Simulation summary

At the r²SCAN level, a (100) slab of Nb6VPt [I4/mmm, no. 139] (9.1 Å slab) shows a density of states within about 0.2 eV of the Fermi energy of 0.966 states/eV per atom. According to r²SCAN, a (110) slab of Co3Ga2 [P4/mmm, no. 123] (7.9 Å slab) has a density of states within about 0.2 eV of the Fermi energy of 0.552 states/eV per atom, a spin polarization near EF of -23.15 % and a largest atomic spin magnetic moment of 2.182 Bohr magnetons. According to LDA, the (0001) surface of Co [R-3m] (6.7 Å film) has a density of states within about 0.2 eV of the Fermi energy of 1.390 states/eV per atom and a largest atomic spin magnetic moment of 1.842 Bohr magnetons. At the r²SCAN level, a (110) slab of ScZr4Ru5 [P4/mmm, no. 123] (6.8 Å slab) shows a density of states within about 0.2 eV of the Fermi energy of 0.925 states/eV per atom. At the TASK level, a (001) slab of BaIr2 [P4332, no. 212] (6.7 Å slab) shows a density of states within about 0.2 eV of the Fermi energy of 0.484 states/eV per atom. At the HSE06 level, a (110) slab of Ba2Sr2Zn [I4/mmm, no. 139] (8.7 Å slab) shows a density of states within about 0.2 eV of the Fermi energy of 1.056 states/eV per atom. According to HISS, the (110) surface of Nb3Ag2 [I4/mmm] (7.1 Å film) has a density of states within about 0.2 eV of the Fermi energy of 0.540 states/eV per atom. According to r²SCAN, a (101) slab of CaPd2Au4 [I4/mmm, no. 139] (12.7 Å slab) (remark: doubtful) has a density of states within about 0.2 eV of the Fermi energy of 0.289 states/eV per atom.